When the reaction O-H* + HfCp(NMe2)3 → O-Hf(C5H5)(NMe2)2* + HNMe2 (HfCp(NMe2)3 = (cyclopentadienyl)tris(dimethylamido)hafnium) at a full inhibitor layer of trimethoxy(propyl)silane (bound by Si(nPr)(OMe)3 + H* → SiC5H13O2* + CH4O; 2.8 per nm²), less one molecule per cell, on amorphous SiO2 surface bearing 4.1 OH groups per nm² (supercell area 1.45 nm², p_gas = 10 Pa) is calculated with transition-state theory on optB88-vdW//r2SCAN+rVV10 (remark: not checked against measurements; from a constrained structure, not a true saddle; one patch of a glass that a learned potential made; the slab has a lower form; the top may be a constrained point on the way into the layer; with estimated vibrations), the log10 of the net turnover frequency in s⁻¹ at 150 °C, neglecting competing reactions is -5.5, the log10 of the net turnover frequency in s⁻¹ at 250 °C, neglecting competing reactions is -5.4 and the log10 of the net turnover frequency in s⁻¹ at 350 °C, neglecting competing reactions is -5.3.